Within r2SCAN+SOC, CsIF₆ (space group R3̄, No. 148) (remark: doubtful: it includes the strain energy of another functional's geometry) is found to have an enthalpy of formation of -2.06 eV/atom.
Cu2Ni2Zn4SiGe (space group P2/m) was studied in DFT-HSE06, where its enthalpy of formation equals -0.17 eV/atom.
Within DFT-r2SCAN, BaPtZn (space group P6₃/mmc, No. 194) is found to have an enthalpy of formation of -0.74 eV/atom.
TaNbSn (space group I4mm) was studied in DFT-r2SCAN, where its enthalpy of formation equals -0.11 eV/atom.
An atomically thin sheet of In₂SSeTe (space group Cm, No. 8) (1-layer slab) was studied in rev-vdW-DF2 (remark: doubtful: it includes the strain energy of another functional's geometry), where its enthalpy of formation equals -0.38 eV/atom.
FePt₂ (space group I4₁/amd, No. 141) was studied in DFT-r2SCAN, where its enthalpy of formation equals -0.31 eV/atom.
La₄BiAs₂Te (space group P1̄, No. 2) was studied in GAM (remark: doubtful: it includes the strain energy of another functional's geometry), where its enthalpy of formation equals -0.97 eV/atom.
Within BEEF-vdW, La4Zn2In (space group R-3m) (remark: doubtful: it includes the strain energy of another functional's geometry) is found to have an enthalpy of formation of -0.26 eV/atom.
NbCuAl (space group I4mm, No. 107) was studied in DFT-HSE06 (remark: doubtful: it includes the strain energy of another functional's geometry), where its enthalpy of formation equals -0.26 eV/atom.
Within MACE-MPA-0 (machine-learned potential), Sn3Ge5 (space group P-43m) is found to have an enthalpy of formation of 0.04 eV/atom.
Within r2SCAN+SOC, BaRh2In (space group R-3m) (remark: doubtful: it includes the strain energy of another functional's geometry) is found to have an enthalpy of formation of -0.40 eV/atom.
Co₈FeRu₅Ni₂ (space group I4̄2m, No. 121) was studied in SevenNet-l3i5 (machine-learned potential), where its enthalpy of formation equals 0.09 eV/atom.
Within DFT-PBEsol, Ba₄Nb₂O₉ (space group P6₃/m, No. 176) is found to have an enthalpy of formation of -2.96 eV/atom.
Within DFT-PBEsol, TiIrPt (space group P63/mmc) is found to have an enthalpy of formation of -0.77 eV/atom.
An atomically thin sheet of InGa₅TeSe₅ (space group Cm, No. 8) (1-layer slab) was studied in PET-OMat-S+D3(BJ) (machine-learned potential), where its enthalpy of formation equals -0.43 eV/atom.
WPt₂Si₃ (space group Pmc2₁, No. 26) was studied in revTPSS (remark: doubtful: it includes the strain energy of another functional's geometry), where its enthalpy of formation equals -0.59 eV/atom.
Fe₄Co₄Pt (space group Imm2, No. 44) was studied in DFT-HSE06 (remark: doubtful: it includes the strain energy of another functional's geometry), where its enthalpy of formation equals -0.12 eV/atom.
Within BEEF-vdW, CaPbGeO4 (space group Fdd2) is found to have an enthalpy of formation of -2.06 eV/atom.
Within vdW-DF2, Y6Cu4AgAu (space group I4/mmm) is found to have an enthalpy of formation of -0.46 eV/atom.
Within DFT-r2SCAN, PtSiS₃ (space group C2/m, No. 12) (remark: doubtful: it includes the strain energy of another functional's geometry) is found to have an enthalpy of formation of -0.65 eV/atom.
HfNiSi (space group R3̄m, No. 166) was studied in MACE-MPA-0 (machine-learned potential), where its enthalpy of formation equals -0.54 eV/atom.
In₃As₂Sb (space group Cmc2₁, No. 36) was studied in DFT (LDA) (remark: doubtful: it includes the strain energy of another functional's geometry), where its enthalpy of formation equals -0.14 eV/atom.
Within r2SCAN+D3(BJ), Sb₂OSSe (space group C2/m, No. 12) is found to have an enthalpy of formation of -0.70 eV/atom.
Within DFT-HSE06, CoAg₂Cu₃ (space group P3̄m1, No. 164) (remark: doubtful: it includes the strain energy of another functional's geometry) is found to have an enthalpy of formation of 0.14 eV/atom.
W₂SnTe₂S₂Se₂ (space group P1, No. 1) was studied in MACE-MPA-0 (machine-learned potential) (remark: doubtful: it includes the strain energy of another functional's geometry), where its enthalpy of formation equals -0.27 eV/atom.
Within MACE-MPA-0+D3(BJ) (machine-learned potential), MgZnBiSbN₄ (space group Pc, No. 7) (remark: doubtful: it relaxed to a cell whose proportions differ from the given one's by over 8%) is found to have an enthalpy of formation of -0.04 eV/atom.
Within DFT-r2SCAN, HfTaNb (space group P3m1, No. 156) is found to have an enthalpy of formation of 0.06 eV/atom.
Within DFT-r2SCAN, IrRuRh₄Ni₂Al₈ (space group Imm2, No. 44) is found to have an enthalpy of formation of -0.98 eV/atom.
Within r2SCAN+D3(BJ), an atomically thin sheet of Hf₂TaSe₆ (space group C2/m, No. 12) (1-layer slab) is found to have an enthalpy of formation of -1.22 eV/atom.
Within DFT-PBEsol, CuAg₄Au₃Al (space group Cm, No. 8) is found to have an enthalpy of formation of -0.11 eV/atom.
W₂Cu₅Pt₇Ni₂ (space group I4̄2m, No. 121) was studied in MACE-MPA-0 (machine-learned potential), where its enthalpy of formation equals -0.09 eV/atom.
Within DFT-PBEsol, WSi2C3 (space group Imm2) is found to have an enthalpy of formation of 0.27 eV/atom.